| Crystal | Theory | Remark | Result |
|---|---|---|---|
| the reaction Ru(CH3NC(CH2)NCH3)* → Ru* + CH3NC(CH2)NCH3* on Ru(10-11) | r²SCAN+rVV10//rev-vdW-DF2 | the same calculation in rev-vdW-DF2 missed its lab check | ETS − EIS, with the adsorbed reactant as initial state 0.80 eV |
| SiI2* → SiI* + I* on Mo(111) | optB88-vdW//rev-vdW-DF2 | the same calculation in rev-vdW-DF2 missed its lab check; the path may rise further; only an estimate, as no saddle converged; a reactant or product has no intact minimum; further bonds break past the saddle | ETS − EIS, with the adsorbed reactant as initial state 0.00 eV; saddle-point energy with respect to the gaseous reactant -4.07 eV |